Calculated properties

MnP-type PtSi, (010) facet, 5.4 Å thick film
functional: DFT (PBEsol)
surface formation energy: 1.70 J/m^2

hexagonal close-packed Y, (11-20) facet, 3.6 Å thick film
functional: rev-vdW-DF2
remark: doubtful: it includes the strain energy of another functional's geometry
surface formation energy: 1.22 J/m^2

GeSi2N4 in P21/m, (010) surface, 7.4 Å film
functional: HSE06 hybrid DFT
ionisation energy: 6.65 eV

beta-Ge3N4, C on the N site (site 1 of 2), 1 of 16 replaced
functional: DFT (PBEsol)
total magnetic moment per cell: 1 Bohr magnetons
maximum local spin moment: 0.241 Bohr magnetons

Nb3CN2 in Amm2, No. 38, neutral vacant C site, 30-atom simulation cell, with respect to the elemental phases
functional: DFT (PBE)
formation energy E_f: 1.56 eV

CuSe in P4/nmm, sheet, 3 layers
functional: DFT (PBE)
mean density of states in a window of roughly ±0.2 eV centred on E_F: 0.677 states/eV per atom

C14 ZrMn2 in P63/mmc
functional: DFT (PBE)
mean density of states in a window of roughly ±0.4 eV centred on E_F: 1.256 states/eV per atom
spin polarisation of the electronic states near the Fermi level: 14.28 %
maximum local spin moment: 1.042 Bohr magnetons

SrAg4SbBi in R3m, No. 160, Hg on the Ag site (next to 9 Ag, 1 Bi, 3 Sb and 1 Sr), 1 of 16 replaced
functional: DFT (PBEsol)
unit cell dimension a: 4.726 Å
cell parameter along the c axis: 25.16 Å
mean distance between the dopant and its 14 nearest neighbours: 3.157 Å
change in cell volume per atom: 0.644 %

omeiite (OsAs2) in Pnnm, No. 58, neutral As-on-Os antisite defect, periodic cell with 24 atoms
functional: r2SCAN meta-GGA
average displacement of first-nearest-neighbor atoms away from the defect site: 0.113 Å
maximum displacement of a host atom from its unrelaxed position: 0.161 Å

ordered PtGe0.5Si0.5 in Pmc21, No. 26, (010) facet, 18.0 Å thick film
functional: DFT (PBEsol)
surface formation energy: 1.93 J/m^2

Ge2BiSbTe5 in Cm, No. 8
functional: MACE-MPA-0 (machine-learned potential)
lowest optical phonon frequency at Γ (imaginary shown as negative): -73.64 cm^-1

Al3BN4 in Cmc21, No. 36, neutral Al self-interstitial, periodic cell with 32 atoms
functional: r2SCAN+D3(BJ)
total magnetic moment per cell: 1 Bohr magnetons
maximum local spin moment: 0.158 Bohr magnetons

In4AlP5 in R3m, (11-20) surface, 4.1 Å film
functional: DFT (PBEsol)
E_vac − E_CBM: 3.71 eV

InGaO3 in R-3, No. 148, (0001) facet, 19.1 Å thick film
functional: DFT (PBE)
ionisation energy: 6.12 eV

ordered Si0.5Ge0.5 in P63mc, No. 186
functional: SevenNet-0 (machine-learned potential)
atomic volume: 21.9 A^3/atom

GaAl2P3 in P3m1, No. 156, (11-20) facet, 9.6 Å thick film
functional: HSE06@PBE
theoretical bandgap: 1.67 eV

TiSn2S3Se3 in P3m1, No. 156, neutral vacant Se site (site 1 of 3), 36-atom simulation cell, with respect to the elemental phases
functional: PET-MAD-S 1.6+D3(BJ) (machine-learned potential)
remark: doubtful: the cells may differ in a second way, such as a distortion that only some of them made, so their differences needn't come from the stated change
formation energy E_f: 1.66 eV

SnGe15 in Cm, P substituting for Ge (site 9 of 15), 1 in 30
functional: RPBE
remark: doubtful
mean density of states in a window of roughly ±0.4 eV centred on E_F: 0.142 states/eV per atom

Sr2CuO4 in I4/mmm, No. 139, (001) facet, 6.2 Å thick film
functional: MACE-MPA-0 (machine-learned potential)
surface formation energy: 0.52 J/m^2

LaCuSbO in P4/nmm, No. 129, (100) facet, 8.2 Å thick film
functional: DFT (PBE)
surface formation energy: 0.62 J/m^2

TaNbC in P3m1, No. 156, (11-20) facet, 7.8 Å thick film
functional: DFT (PBEsol)
surface formation energy: 3.54 J/m^2

ordered Sn0.5Ge0.5O2 in P21/c, No. 14
functional: r2SCAN meta-GGA
remark: doubtful: it includes the strain energy of another functional's geometry
ΔH_f: -1.73 eV per atom

HfSSe in P3m1, No. 156, two-dimensional structure, 3 layers thick
functional: PBE+D3(BJ)
mean nearest-neighbor separation: 2.586 Å
vertical distance between the top and bottom atoms: 14.94 Å
average layer-to-layer distance: 5.944 Å

zinc-blende CdO, (110) facet, 10.8 Å thick film
functional: DFT (PBEsol)
ionisation energy: 5.77 eV